DFT (PBEsol) predicts that Ge diffusion in bulk Ru (remark: the same calculation in r2SCAN missed its lab check) has a Ge_Ru–V_Ru pair migration barrier of 2.14 eV.